formula; space group; system; functional; remark; result
bare monoclinic HfO2(001); -; Cl atom (bonded to Cl, and to O and Hf of the surface) of intact adsorbed Cl2, coverage 0.95 per nm²; r²SCAN on r²SCAN+rVV10 geometries; "the surface is metastable, as it has a lower form; partly dissociated, with a bond stretched by over 18%; at best metastable, as a reacted form is lower; a bond of the surface opens; less sure, as electrons probably drifted into a level that the hole pulls down"; "Bader charge of Cl (with the core hole, counting its charge) 0.36 e; adsorbate's gain of Bader electrons with the core hole (which overstates the charge transfer) 0.47"
cubic ZrO₂ (111) slab model (space group P4̄3m, 5 cation layers, no substrate); -; in-plane lattice strained -4.5% biaxially, without adsorbates, symmetry held; r²SCAN on r²SCAN+rVV10 geometries; not checked against measurements; energy of the equally strained crystal that it was cut from relative to the bulk monoclinic (P21/c) phase without strain 227.3 meV per cation
Mo3Si; Pm-3n; interstitial Re; r2SCAN meta-GGA; "not checked against measurements; it pushes an atom of Si off its site"; solution energy (against bulk Re) 7.36 eV
non-crystalline Ga-Zn oxide of metal composition Ga:Zn = 5:1; -; "O atom (bonded to 3 Ga and 1 Zn; to 3 Ga without the defect; 2.77 Å from the defect) at an O vacancy with one H 2.9 Å away (charge -1; as H on metal; the missing O was bonded to 3 Ga; the metals nearest to the vacant site are Ga at 1.5 Å, Ga at 1.6 Å, Ga at 2.1 Å, Ga at 3.1 Å and Ga at 3.5 Å)"; LAK on r²SCAN geometries; "such values missed their lab check; a learned potential made the glass; metals trap two of the electrons"; quadrupole coupling C_Q of ¹⁷O 4.33 MHz
CH3O adsorbed on Rh(211) precovered with 1.7 hfac per nm²; -; 1.78 nm² cell, hfac: hexafluoroacetylacetonate; rev-vdW-DF2; "the layer has a lower arrangement that the search missed; the search may have missed a lower arrangement of the layer"; "shortest bond from adsorbate O to surface Rh 2.04 Å; C-H bond length within the adsorbate 1.10 Å; C-O bond length within the adsorbate 1.44 Å"
gas-phase protolysis Ru(CH3)Cp(CO)2 + HI → Ru(CH3)I(CO)2 + CpH; -; -; transition-state theory with Eckart tunneling on ωB97M-V//ωB97X-D3(BJ); this method missed its lab check on rates; "log10 of the rate constant in cm³ molecule⁻¹ s⁻¹ (100 °C, high-pressure limit) -29.6; log10 of the rate constant in cm³ molecule⁻¹ s⁻¹ (200 °C, high-pressure limit) -26.3; log10 of the rate constant in cm³ molecule⁻¹ s⁻¹ (300 °C, high-pressure limit) -24.1; log10 of the rate constant in cm³ molecule⁻¹ s⁻¹ (400 °C, high-pressure limit) -22.5"
uncoated wurtzite-phase ZnO (101̄0); -; ordered monolayer of the phosphonic acid C11H26NO3P (R-PO(OH)2 → RPO3H* + H*, R = 11-aminoundecyl, H* on a surface anion), 2.39 molecules per square nanometre, with 2 in the computational cell; rev-vdW-DF2; protons moved, so the layer isn't quite the equation's product; "number of gauche bonds in the tails 0 per cell; mean number of bonds to the surface 2 per molecule; mean bond length from the molecule's O to the surface's Zn 1.94 Å"
Ge vacancy near the interface of pseudomorphic Si₀.₅Ge₀.₅ on Si(001); -; d = 7.7 Å into Si₀.₅Ge₀.₅, interface 1, 3 Ge + 1 Si neighbours bonded to the site, E_F at VBM of Si₀.₅Ge₀.₅, Ge reference; HISS; "one site in one model; a nearby site is lower; a lower state of another sort isn't counted; not checked against measurements"; "formation energy (charge 0) 3.65 eV; formation energy (charge -1) 4.06 eV"
aqueous conversion of [Ga(C3H4N2)3(H2O)3]³⁺ (octahedral, singlet, ligand bound by 3 ring N, protonated at ring N ×3) to [Ga(C3H4N2)3(H2O)2]³⁺ (trigonal bipyramidal, singlet, ligand bound by 3 ring N, protonated at ring N ×3); -; "balanced by liquid water; ligand, in any protonation state: imidazole"; ωB97M-V/SMD//B3LYP-D4 with no outer waters; not checked against measurements; standard Gibbs energy change at 25 °C 16.9 kJ/mol
Al-doped ZnTe (F-43m, 6.25% of Zn sites substituted, 1.1×10²¹ cm⁻³); -; periodic dopant array, charge state q = 0, cell fixed to the undoped r2SCAN+rVV10 lattice, no SOC; LAK on r²SCAN geometries; not checked against measurements; calculated band gap of the undoped host 2.134 eV
amorphous In-Zn oxide (In:Zn = 1:3); -; "Zn atom (bonded to 4 O; 3.99 Å from the defect) at an O vacancy with one H 3.5 Å away (charge -1; as H on metal; the missing O was bonded to 1 In and 3 Zn; the metals nearest to the vacant site are Zn at 1.5 Å, Zn at 2.0 Å, Zn at 2.1 Å, In at 2.1 Å and In at 3.5 Å)"; r2SCAN meta-GGA; "not checked against measurements; a learned potential made the glass; it may ionize in a larger cell; metals trap two of the electrons, and in HSE06 such forms are almost never as stable as charge +1; without the cell's charged background, about 0.2 eV higher per unit of positive charge; with the core hole its sign may differ"; "initial-state Zn 1s binding-energy shift (relative to its element's mean in the defect-free film) -0.35 eV; initial-state Zn 1s binding-energy shift (relative to the same atom without the defect) -0.20 eV"
zircon-type hafnium(IV) silicate; -; La(Hf)-La(Hf) associate, charge -1, spin 1/2, about C2h symmetry, nucleus: O with 1 Si at 1.61 Å and 2 La at 2.33 to 2.38 Å, with the most spin, mean of 2 alike; HSE06 hybrid DFT; -; "principal ¹⁷O hyperfine value (smallest in size) 22.4 MHz; principal ¹⁷O hyperfine value (middle in size) 23.3 MHz; principal ¹⁷O hyperfine value (largest in size) -106 MHz; core-polarization part of the isotropic ¹⁷O hyperfine coupling 36.5 MHz"
Ni-decorated Σ13(510)/[001] STGB in bcc-Mo; -; 1.32 solute atoms/nm²; r2SCAN meta-GGA; this method missed its lab check; segregation energy from its most stable site in bulk Mo (negative if bound) (most stable site) -1.63 eV
fluorine-passivated α-Al₂O₃(0001) with 10.2 fluorine atoms per nm²; -; reaction Al* + F* + NH3(g) → Al(NH2)* + HF(g) at a top Al atom (originally bonded to 3 F and 3 O), rebuilt surface, 1.37 nm² simulation cell; ωB97M-V//r²SCAN+rVV10; "not checked against measurements; the surface has many rebuilt forms, and lower ones may exist"; reaction energy of the ligand's uptake -0.01 eV
combined attack of HF and H₃O⁺ on a Ti(OH)₂F-OTi(OH)₃ cluster representing TiO₂ with Ti–O bond rupture in aqueous medium; -; extra explicit H2O: 3, etchant: 1 mol/L, preassociated, pathway: metal binds incoming ligand first; ωB97M-V/SMD//B3LYP-D4; "this method missed its lab check; the change with temperature is unreliable; the metal has fewer neighbors than in many solids, so may react far more easily than its film; the metal may hold too few waters; ωB97M-V's barriers on metals are below measured ones; forms with a further bridge, which can be much lower, were left out"; "Gibbs energy barrier at 80 °C (largest rise from the reactants or any minimum reached first) 55.4 kJ/mol; log10 of the Eyring rate per bond in s⁻¹ (80 °C, 1 mol/L of preassociated etchant) 4.7"
layered hexagonal phase of AlN containing calcium at 16.7% and hafnium at 16.7% of the cation sites, constrained to stay flat; -; ε_xx = ε_yy = 0% referred to the wurtzite phase's (0001) plane, one SQS realization, Al₃₂Ca₈Hf₈N₄₈; r²SCAN+rVV10; -; "volume per cation site 21.88 Å³; c/a ratio 1.408; mean in-plane stress (positive if tensile) -23.0 GPa"
trimethylsilylated α-cristobalite SiO₂(101) (2.4 OSiMe3/nm², 2.4 OH/nm²); -; "surface Si atom (bonded to O and 2 C, and to O of the adsorbate; 1.4 Å below the adsorbate-free surface's top heavy atom) beside reacted SO2 (turned into CH3O2S (with CH3 from the slab, on Si)), coverage = 0.61/nm2"; r²SCAN on r²SCAN+rVV10 geometries; "one of several forms of this termination; other products may be lower"; "Bader charge of Si (ground state) 2.99 e; Bader charge of Si (with the core hole, counting its charge) 2.53 e"
otherwise clean InN(11-20); -; "reaction H2(g) + Cl* → H* + HCl(g) (exchange with a surface group; the molecule's H atom bonds to the surface group's Cl atom, and the rest of the molecule stays on the surface) at a surface In atom, a neighbouring N bears H, 1.40 nm² cell"; r²SCAN+rVV10; -; "zero-point correction to the adsorption energy before reaction 0.09 eV; zero-point correction to the reaction energy (from the separated reactants to the separated products) 0.04 eV"
Si-Si bond cleavage in Si(SiH₃)F₂-SiH₃ (a cluster model of silicon) by F⁻ in aqueous solution; -; microsolvated by 4 extra waters, 1 mol/L etchant, associative route; r²SCAN-D4/SMD//B3LYP-D4; this method missed its lab check; "Gibbs energy of the reactant complex relative to the separated reactants (25 °C) 24.5 kJ/mol; Gibbs energy of the first intermediate relative to the separated reactants (adduct, 25 °C) -12.7 kJ/mol; Gibbs energy of the second intermediate relative to the separated reactants (with the bond broken and a new group on the center, 25 °C) 46.8 kJ/mol; Gibbs energy of the third transition state relative to the separated reactants (Si-O forms and 2 H transfers, 25 °C) 36.0 kJ/mol; Gibbs energy of the product complex relative to the separated reactants (25 °C) -127.8 kJ/mol"
TiN; Fm-3m; Cd migration by the vacancy mechanism, on N's site, paired with a vacancy of N; PBEsol on r²SCAN geometries; the same calculation in r2SCAN missed its lab check; activation energy of diffusion at a fixed vacancy concentration 3.20 eV
a-SiOC (9 at.% C, H-free, Si₄₂C₁₀O₆₄ supercell); -; reaction Si-O + HBr → Si-Br + H-O of one molecule with one Si-O bond, activated complex for one scissile bond of 1.68 Å, chosen for a low-energy TS, Si under attack linked to 3 O and 1 C, leaving-group O linked to 2 Si at 125° to that bond; r²SCAN+rVV10; the glass is a bond-switching model; "imaginary wavenumber with the rest of the glass held still 45 cm-1; distance from the attacked Si to the leaving O 1.88 Å; distance from the attacked Si to the molecule's Br 2.99 Å; distance from the molecule's Br to the transferred H 1.84 Å; distance from the leaving O to the transferred H 1.08 Å"
tetragonal moly disilicide (MoSi₂); I4/mmm, #139; indium diffusion via vacancies, on the Si sublattice, in a pair with one Si vacancy; PBEsol on r²SCAN geometries; "the same calculation in r2SCAN missed its lab check; may not be converged with the cell's size"; activation energy of diffusion at a fixed vacancy concentration 0.59 eV
the reaction CH3CHCHC* → CH3CCHC* + H* on Co/Si-terminated CoSi2(110); -; -; RPBE//rev-vdW-DF2; not checked against measurements; reaction energy (each species adsorbed separately) 0.29 eV
Nb substituting for Rh at the Σ3 (111)[1-10] symmetric tilt grain boundary in CsCl-type RhAl; -; most stable site, one solute atom per 0.61 nm²; r2SCAN meta-GGA; -; "shortest Nb-Al distance from the solute 2.76 Å; shortest Nb-Rh distance from the solute 3.12 Å; Hirshfeld magnetic moment of the Nb solute 0.43 μB; Voronoi volume of the Nb solute 17.0 Å³"